* near-interface O vacancy in GeO2/Ge(001), 2.1 Å into the amorphous GeO2 from interface 1, total charge 0, reaction: Ge-Ge + H2O → Ge-OH + H-Ge: r²SCAN (remark: one path at one site in one model; r2SCAN's zero-point terms may not suit the hybrids; not checked against measurements) ETS relative to neutral site + H2O(g) 1.53 eV
* a regular Si-O bond near the interface of HfO2/SiO2 on Si(110), 1.0 Å into the amorphous SiO2 from interface 1, the upper (110) face of Si against SiO2, total charge 0, reaction: among the atoms of Si-O + H2O, a step that breaks O-H and forms O-H, O-Hf and Si-O: r²SCAN (remark: one path at one site in one model; a more direct path may be much lower; may include a change elsewhere in the stack; not checked against measurements) ETS relative to neutral site + H2O(g) 0.90 eV